Calculated properties

In experiments on InP (zinc blende, F-43m), the electron affinity is 4.38 eV (300 K). With r2SCAN+D3(BJ), we obtain for the (001) surface of InP (P42/mnm) (14.6 Å film) an electron affinity (EA) of 4.19 eV. With DFT-r2SCAN, we obtain for the (100) Si2GeSn surface (Fmm2, No. 42) (H-terminated 12.1 Å slab) an electron affinity (EA) of 3.80 eV. Calculations on the (110) surface of MgSn2Sb2 (Cmc21) (9.1 Å film) with DFT-HSE06 (remark: doubtful: this k-mesh is coarse for a metal) yield an electron affinity (EA) of 3.96 eV. Calculations on the (100) Be2SrPAs surface (I4mm, No. 107) (5.6 Å thick) with HSE03 (remark: doubtful: the cells may differ in a second way, such as a distortion that only some of them made, so their differences needn't come from the stated change) yield an electron affinity (EA) of 3.86 eV. Calculations on the (100) surface of Cd2Zn3S2Se3 (Imm2) (8.0 Å film) with DFT-HSE06 yield an electron affinity (EA) of 3.73 eV. Calculations on a slab model of the (10-10) surface of CrLiRb2I6 (~14 Å thick, indexed on the ordered crystal's axes, outermost I replaced by Br) with DFT-r2SCAN yield an electron affinity (EA) of 3.98 eV. With DFT-HSE06, we obtain for a sheet of V2MnBr6 (C2/m) (2 layers) (remark: not the ground state) an electron affinity (EA) of 2.91 eV. Calculations on the (100) ZnLiRbO2 surface (I-4m2, No. 119) (7.0 Å thick) with DFT-r2SCAN yield an electron affinity (EA) of 2.15 eV. Calculations on a neutral missing tellurium atom (site 5 of 5) in a sheet of Ga4In2Te5Se (calculated in a cell of 36 atoms) with HSEsol yield an electron affinity (EA) of 3.72 eV. With DFT-r2SCAN, we obtain for the (11-20) RuRbF6 surface (R-3m, No. 166) (11.7 Å thick) an electron affinity (EA) of 6.51 eV. Calculations on the (010) CdBeSe2 surface (Pmc2_1, No. 26) (20.9 Å thick) with HSE12s yield an electron affinity (EA) of 3.30 eV. Calculations on an ultrathin sheet of TeO3 (C2/m, No. 12) (1 layer thick) with N12-SX yield an electron affinity (EA) of 5.93 eV. With DFT-HSE06, we obtain for an ultrathin sheet of CrInS3 (Cmc2_1, No. 36) (1 layer thick) an electron affinity (EA) of 4.68 eV. Calculations on the (110) Al2SiS surface (I-42d, No. 122) (15.7 Å thick) with DFT-r2SCAN yield an electron affinity (EA) of 4.37 eV. With HISS, we obtain for the (100) In6P5As surface (C2, No. 5) (6.3 Å thick) an electron affinity (EA) of 4.42 eV. Calculations on an ultrathin sheet of PtS2Cl2 (C2/m, No. 12) (2 monolayers) with DFT (LDA) yield an electron affinity (EA) of 6.26 eV.